Computed values

Crystal, Symmetry, Theory, Remark, Mixing energy relative to Be and Ca in the P63/mmc structure [meV per atom]
hexagonal Ca7Be, P-6m2, LDA, doubtful: it includes the strain energy of another functional's geometry, 246.5